Simulation summary

The reaction O-H* + Ru(EtCp)2 → O-Ru(EtCp)* + EtCpH (Ru(EtCp)2 = bis(ethylcyclopentadienyl)ruthenium) at a full inhibitor layer of bis(dimethylamino)dimethylsilane (bound by SiMe2(NMe2)2 + H* → SiC4H12N* + C2H7N; 2.1 per nm²), less one molecule per cell, on amorphous SiO2 surface bearing 4.1 OH groups per nm² (1.45 nm² surface unit cell, gas-phase pressure of 10 Pa) was studied in transition-state theory on optB88-vdW//r2SCAN+rVV10 (remark: not checked against measurements; one patch of a glass that a learned potential made; the reference layer relaxed to a lower form; the slab has a lower form; with estimated vibrations), where its log10 of the net rate per site in s⁻¹ at 150 °C, ignoring competing reactions equals -19.4, its log10 of the net rate per site in s⁻¹ at 250 °C, ignoring competing reactions equals -15.6 and its log10 of the net rate per site in s⁻¹ at 350 °C, ignoring competing reactions equals -12.9.
Within PW6B95-D3(BJ)//ωB97X-D3(BJ), the exchange reaction WOCl4(g) + Al(CH3)3(g) → WO(CH3)Cl3(g) + Al(CH3)2Cl(g) (remark: not checked against measurements) is found to have a TS enthalpy at 298 K relative to separated reactants (singlet pathway, step 1 of 2) of -50.0 kJ/mol.